Calculated properties

α-cristobalite SiO₂(101) terminated by 4.9 non-geminal single silanol groups per nm², reaction O-Hf(NEtMe)3* + Me2NNH2 → O-Hf(NEtMe)2(NHNMe2)* + HNEtMe (co-reactant's ligand exchange; following O-H* + Hf(NEtMe)4 → O-Hf(NEtMe)3* + HNEtMe; the grafted Hf is bonded to one O and one OH of the surface), 1.63 nm² cell / r2SCAN+rVV10 / r(Hf-N), bond formed, in the product geometry: 2.11 angstrom / r(H-O), bond formed, in the product geometry: 0.98 angstrom
AlN(0001), with NH2 on three in four of the top Al atoms and NH3 on the rest, reaction N-H* + HfCp(NMe2)3 → N-Hf(NMe2)3* + CpH (HfCp(NMe2)3 = (cyclopentadienyl)tris(dimethylamido)hafnium), 1.00 nm² cell / r2SCAN+rVV10 (remark: other bonds change too; the polar slab has an unscreened field) / d_Hf-N (new bond, product state): 2.10 angstrom